Computed values

With HSE06, we obtain for Ta$_3$WMo(110) surface [#12] (8.6 Å slab) a density of states N(E) averaged over approximately E$_F$ ± 0.2 eV of 0.617 states/eV per atom.

Calculations on Rh$_4$Cu [#87] with OFR2 yield a calculated bandgap energy of 0.00 eV.

Calculations on In$_3$AlGaP$_2$As$_3$ [#6] with MACE-MPA-0 (machine-learned potential) yield a Hill shear modulus of 26.32 GPa, a VRH-averaged elastic modulus E of 69.10 GPa, a highest Γ-point phonon frequency of the simulation cell of 345.3 1/cm, an excess enthalpy over a mechanical mixture of R3m In$_3$Ga$_2$P$_2$As$_3$ and R3m In$_3$Al$_2$P$_2$As$_3$ of 0.089 meV/atom, an isotropic Poisson ratio (VRH) of 0.312 and a hardness (Vickers, empirical estimate) of 3.975 GPa.

Calculations on BaGeAs2 [I-42d] with r2SCAN yield a single-crystal elastic constant C33 of 45.30 GPa, a single-crystal elastic constant C44 of 17.32 GPa, an isotropic Poisson ratio (VRH) of 0.301, a longitudinal wave velocity of the polycrystalline aggregate of 3.667 km/s, an isotropic aggregate V$_S$ of 1.955 km/s and a Θ$_D$ (elastic) of 212.8 K.

Calculations on a neutral F vacancy (site 1 of 3) in ScMnF5 [C2/c] (28-atom cell, from the pure elements) with optPBE-vdW (remark: doubtful: it includes the strain energy of another functional's geometry) yield an E$_{form}$ of 6.23 eV.

Calculations on a neutral Ge-on-Sc antisite (next to 1 As, 2 Ge and 3 Te) in Sc4GeAsTe2 [P2/m] (32-atom cell, from the pure elements) with LDA (remark: doubtful: it includes the strain energy of another functional's geometry) yield an E$_{form}$ of 2.66 eV.

With HSE06, we obtain for CoCuAl$_3$ [#160] a magnetic moment per atom of 0.37 μB per atom.

With WC, we obtain for In-site Ru in CdIn$_2$O$_4$ [#141] (1 of 8 replaced) (remark: doubtful: the moment doesn't fit the electron count, so bands are partly filled on this k-mesh) a net spin magnetic moment per cell of 1.111 Bohr magnetons and a largest on-site spin moment of 0.909 Bohr magnetons.

With r2SCAN, we obtain for HfSeTe(100) surface [#216] (9.7 Å slab) an average distance from each atom to its closest neighbor of 2.632 angstrom, a slab thickness d between the centres of the outermost atoms of 8.360 angstrom and a minimum distance between any two atoms of 2.487 angstrom.

With PBEsol, we obtain for Ga$_2$Al$_2$NP$_3$ [#156] a bulk modulus K of 98 GPa.

Calculations on the (100) surface of AgSbS [Pnma] (12.3 Å film) with LDA yield a CBM depth below vacuum of 4.60 eV.

Calculations on La$_2$CN$_3$Cl [#65] with GW (G₀W₀@PBEsol) yield a calculated widest gap in the density of states around E$_F$ of 2.604 eV and a calculated energy gap between occupied and unoccupied states of 2.604 eV.

With r2SCAN, we obtain for Rb2BaCd2SeS3 [Cm] (remark: doubtful) a hole effective mass m$_h$* harmonically averaged over directions of 1.123 mₑ.

With HISS, we obtain for a neutral native Ge interstitial in AuCu$_2$GeTe$_4$ [#121] (32-atom simulation cell) a density of states N(E) averaged over approximately E$_F$ ± 0.4 eV of 0.248 states/eV per atom.

Calculations on MgZn2Cd3SeSTe4 [Cm] with SG4 (remark: doubtful: it includes the strain energy of another functional's geometry) yield an excess enthalpy over a mechanical mixture of Cm Mg$_3$Cd$_3$SeSTe$_4$ and Cm Zn$_3$Cd$_3$SeSTe$_4$ of 7.025 meV/atom.

With r2SCAN-L, we obtain for a (001) film of ScGe (around 10 angstroms thick, outermost scandium swapped out for lutetium) a calculated bandgap energy of 0.00 eV.

With HSE06, we obtain for KLaTi$_2$O$_6$ [#12] a unit-cell edge length a of 11.37 angstrom, a cell length b of 5.410 angstrom and a c-axis length of 5.883 angstrom.

Calculations on a (0001) film of MnAu$_3$ (roughly 9 angstroms thick) with PBEsol+DMFT (remark: not the ground state) yield a largest paramagnetic-state d-shell local moment at long times of 4.009 Bohr magnetons and a max. instantaneous d moment of 4.073 Bohr magnetons.

Calculations on Zn-site Ag in MgZn$_2$Al$_2$ [#139] (1 of 10 replaced) with AM05 (remark: doubtful: it includes the strain energy of another functional's geometry) yield an energy of substitution of -0.02 eV.

Calculations on Ni$_3$Ge$_2$(0001) surface [#166] (12.2 Å slab) with HISS yield a density of states N(E) averaged over approximately E$_F$ ± 0.2 eV of 0.379 states/eV per atom.

Calculations on LaMnSi(100) surface [#129] (10.0 Å slab) with PBEsol yield a surface formation energy of 1.39 J/m2.

With MACE-MPA-0 (machine-learned potential), we obtain for Sn-site Sb in Zr$_4$NiSn [#124] (1 of 4 replaced) an energy of substitution of -0.40 eV.

Calculations on Ta$_4$Rh(110) surface [#87] (15.1 Å slab) with PBEsol yield a calculated bandgap energy of 0.00 eV.

With PBEsol, we obtain for Ta-site Hf in TaAu$_5$ [#38] (1 of 6 replaced) an energy of substitution of -1.28 eV.

With PBEsol, we obtain for MgCu$_3$Ga$_2$ [#194] a density of states N(E) averaged over approximately E$_F$ ± 0.4 eV of 0.285 states/eV per atom.

Calculations on Y$_3$Sn$_7$(100) surface [#65] (8.7 Å slab) with r2SCAN yield a vacuum work function of 3.93 eV.

Calculations on PbGe$_3$Se$_4$ [#6] with r2SCAN+rVV10 yield a Hill shear modulus of 16.73 GPa, a VRH-averaged elastic modulus E of 42.21 GPa, an excess enthalpy over a mechanical mixture of R$\bar{3}$m GeSe and R$\bar{3}$m PbSe of 35.00 meV/atom and an isotropic Poisson ratio (VRH) of 0.261.

Calculations on Fe(0001) surface [#166] (13.5 Å slab) with BEEF-vdW yield a vacuum work function of 5.32 eV. Measurements on Fe (bcc, Im-3m) find a work function of 4.7 eV (photoelectric).

Calculations on a sheet of AgP$_2$F$_{12}$ [#2] (thickness of 2 layers) with rVV10 yield a cleavage energy of 0.21 J/m2.

With SG4, we obtain for ordered Hf$_{0.8}$Ti$_{0.2}$C(100) surface [#87] (14.4 Å slab) (remark: doubtful: it includes the strain energy of another functional's geometry) a surface formation energy of 2.73 J/m2.

With PBEsol, we obtain for Ta$_2$W$_2$VC$_5$(110) surface [#139] (4.4 Å slab) a vacuum work function of 3.85 eV.

Calculations on a neutral native Zn interstitial in BaMgZn$_2$Al$_2$ [#164] (24 atoms per supercell, pure elements as reference) with r2SCAN yield an E$_{form}$ of 0.81 eV.